DFT results

Crystal, Symmetry, Case, Theory, Remark, Result
pristine MgO(100) surface, -, "top Mg atom (originally bonded to 5 O) carrying 2 Cl and 2 N2H4 (the surface has 2 H on its O atoms), 1.41 nm² slab cell", r2SCAN+rVV10, a state may be metastable, Bader charge of the Mg atom 1.73 e; total Bader charge of the ligands -1.85 e; outward displacement of the Mg atom 2.14 Å; length of the Mg atom's shortest bond to the surface 1.97 Å; number of the Mg atom's remaining bonds to the surface 1
ordered Ga0.125Al0.875N, #8, "interstitial Mg, atomically ordered alloy", r2SCAN meta-GGA, -, Bader charge of the Mg atom (defect charge +2) 1.67 e; Bader charge of the Mg atom (defect charge 0) 1.67 e
ordered Ga0.75Al0.25P, #215, "Mg dopant on an Al site, atomically ordered alloy", r2SCAN meta-GGA, -, Bader charge of the Mg atom (defect charge -1) 1.61 e